| Formula | Symmetry | System | Functional | Remark | Result |
|---|---|---|---|---|---|
| MgAl2S4 (magnesium thioaluminate) | R-3m | point defect S_Al, in the growth that favours it most | r2SCAN+rVV10 with HSE06 band edges | - | formation energy with Fermi level at valence band top (charge 0) 1.45 eV; formation energy with Fermi level at valence band top (charge -1) 2.60 eV; formation energy with Fermi level at valence band top (charge -2) 4.73 eV; formation energy with Fermi level at valence band top (charge -3) 6.87 eV |
| Hg2GeO4 | Fddd | interstitial O, in equilibrium with the phases into which the crystal would decompose | r2SCAN+rVV10 with HSE06 band edges | further charges may be stable | formation energy with Fermi level at valence band top (charge +2) 1.42 eV; formation energy with Fermi level at valence band top (charge +1) 1.78 eV; formation energy with Fermi level at valence band top (charge 0) 2.62 eV; formation energy with Fermi level at valence band top (charge -1) 4.54 eV; formation energy with Fermi level at valence band top (charge -2) 6.32 eV |
| anatase (titania) | - | point defect La_Ti, in the growth that favours it most | r2SCAN with HSE06 band edges | - | formation energy with Fermi level at valence band top (charge +2) 3.47 eV; formation energy with Fermi level at valence band top (charge 0) 4.72 eV; formation energy with Fermi level at valence band top (charge -1) 5.79 eV |
| AsBiCa2O6 | Cmc2_1 | point defect V_As, in the growth that favours it most | r2SCAN with HSE06 band edges | further charges may be stable | formation energy with Fermi level at valence band top (charge -5) 15.80 eV |
| AsGeSe | C2/m | point defect H_i, in the growth that favours it most | r2SCAN+rVV10 with HSE06 band edges | further charges may be stable | formation energy with Fermi level at valence band top (charge +1) 0.81 eV; formation energy with Fermi level at valence band top (charge 0) 1.78 eV; formation energy with Fermi level at valence band top (charge -1) 2.69 eV |
| CdCs2Se8Sn3 | P2_12_12_1 | point defect In_Cd, in the growth that favours it most | r2SCAN+rVV10 with HSE06 band edges | further charges may be stable | formation energy with Fermi level at valence band top (charge +1) -1.30 eV; formation energy with Fermi level at valence band top (charge -1) 2.88 eV |
| BiVO4 | Pbcn | interstitial H, in the growth that favours it most | r2SCAN with HSE06 band edges | - | formation energy with Fermi level at valence band top (charge +1) -1.91 eV; formation energy with Fermi level at valence band top (charge 0) 0.72 eV; formation energy with Fermi level at valence band top (charge -1) 5.18 eV |
| Y3CuGeSe7 | P63 | Cr on Cu's site, in the growth that favours it most | r2SCAN with HSE06 band edges | further charges may be stable | formation energy with Fermi level at valence band top (charge +3) -0.43 eV; formation energy with Fermi level at valence band top (charge +2) -0.86 eV; formation energy with Fermi level at valence band top (charge +1) 0.23 eV |
| pyrite-type MgSe2 | Pa-3 | Br on Se's site, in the growth that favours it most | r2SCAN with HSE06 band edges | - | formation energy with Fermi level at valence band top (charge +1) 0.77 eV; formation energy with Fermi level at valence band top (charge 0) 1.24 eV; formation energy with Fermi level at valence band top (charge -1) 2.62 eV |
| AlBa2Se5Y | P-1 | point defect V_Y, in the growth that favours it most | r2SCAN+rVV10 with HSE06 band edges | - | formation energy with Fermi level at valence band top (charge +3) 1.38 eV; formation energy with Fermi level at valence band top (charge +1) 1.27 eV; formation energy with Fermi level at valence band top (charge 0) 2.37 eV; formation energy with Fermi level at valence band top (charge -1) 3.17 eV; formation energy with Fermi level at valence band top (charge -2) 4.20 eV; formation energy with Fermi level at valence band top (charge -3) 5.78 eV |
| double perovskite lanthanum magnesium titanate | - | point defect Ti_Mg, in the growth that favours it most | r2SCAN with HSE06 band edges | - | formation energy with Fermi level at valence band top (charge +2) -7.93 eV; formation energy with Fermi level at valence band top (charge +1) -4.01 eV; formation energy with Fermi level at valence band top (charge 0) 0.16 eV; formation energy with Fermi level at valence band top (charge -1) 4.54 eV; formation energy with Fermi level at valence band top (charge -2) 9.49 eV |
| AgInMg2Te4 | I-42m | point defect V_Ag, in the growth that favours it most | r2SCAN+rVV10 with HSE06 band edges | further charges may be stable | formation energy with Fermi level at valence band top (charge 0) 1.14 eV; formation energy with Fermi level at valence band top (charge -1) 1.37 eV |